According to DFT-PBE, GdSc₂ (P6/mmm) has a volume of 27.0 Å^3/atom. According to DFT-r2SCAN, beta-palladium hydride has a formation energy of -0.06 eV atom⁻¹. According to DFT-PBE, LiGaSi (F4̄3m) has a magnetic moment per atom of 0.00 μB per atom. At the DFT-r2SCAN level, U4HfN5 (I4/mmm) shows a ρ_calc of 14.25 g/cm3, a cohesive energy of 6.78 eV atom⁻¹ and a D(E_F) of 0.832 per eV per atom.